First-principles data

[HISS] Bi₂InSbTe₆, (010)-oriented slab, about 10 Å thick (on the ordered crystal's own axes): calculated band-gap energy = 0.0 eV
[OFR2] ordered AgGaSe₀.₅Te₁.₅ (space group C2), antimony-for-tellurium substitution (SbTe) (site 2 of 2), 1 in 12 (remark: doubtful: it includes the strain energy of another functional's geometry): ΔE_sub = 1.1 eV
[HSE06 hybrid DFT] Fe3As (space group P63/mmc), (10-10) surface, 8.7 Å film: net spin moment = 2.1 μ_B/atom
[r2SCAN+D3(BJ)] YWN₃ (space group Pmc2₁), neutral native nitrogen interstitial (Nᵢ), 30-atom cell: calculated largest E_g near the Fermi energy = 0.917 eV, calculated energy gap between occupied and unoccupied states = 0.917 eV
[AM05] ordered CaGa₃Si₀.₅Ge₀.₅ (space group Amm2) (remark: doubtful: it includes the strain energy of another functional's geometry): E_form = -0.3 eV atom⁻¹
[WC] Pb7S5Se2 (space group P-1), (110) surface, 8.2 Å film: calculated band-gap energy = 1.1 eV
[rev-vdW-DF2] SrNbNO2 (space group P4mm), As substituting for N, 1 in 8 (remark: doubtful: it includes the strain energy of another functional's geometry): ΔE_sub = 2.4 eV
[r2SCAN meta-GGA] Li₂HgSiSe₄ (space group I4̄2m), neutral lithium vacancy defect (VLi), 32-atom cell (remark: doubtful): cell spin magnetic moment = 0.336 μ_B, maximum local spin moment = 0.041 μ_B
[vdW-DF3-opt1] TiTe₂ (space group P6₃mc), two-dimensional (2D) nanosheet, 4 layers: N(E) within ~0.2 eV of E_F = 0.493 states/eV per atom
[HSE06 hybrid DFT] Fe₃Co₂Ni (space group P3m1), (112̄0) surface plane, 4.9 Å film (remark: not the ground state; doubtful: the cells may be in different spin or electronic states, so their differences needn't come from the stated change): N(E) within ~0.2 eV of E_F = 0.256 states/eV per atom, spin polarisation in the vicinity of the Fermi level = -15.59 %
[DFT (PBEsol)] W₂Co₃Ni₃ (space group R32) (remark: without LO-TO splitting): highest-frequency Γ mode without LO–TO splitting = 402 cm^-1
[DFT (PBEsol)] Y₅Ag₂In (space group I4/mcm): N(E) within ~0.4 eV of E_F = 1.231 states/eV per atom
[DFT-LDA] CaAg2Ge2 (space group I4/mmm), (100) surface, 8.6 Å film (remark: doubtful): N(E) within ~0.2 eV of E_F = 0.448 states/eV per atom
[r2SCAN meta-GGA] Hf₂TaMoSi₂ (space group Pmn2₁), (100) surface plane, 7.0 Å film: surface energy σ = 2.8 J/m^2
[r2SCAN+rVV10] MgPbSSe (space group P-6m2), P substituting for S (next to 6 Mg), 1 in 8 (remark: doubtful: the moment doesn't fit the electron count, so bands are partly filled on this k-mesh): cell spin magnetic moment = 0.889 μ_B, maximum local spin moment = 0.391 μ_B
[PET-OMat-S (machine-learned potential)] CoAl₅ (space group I4/mcm), iron-for-cobalt substitution (FeCo), 1 in 4: ΔE_sub = 0.5 eV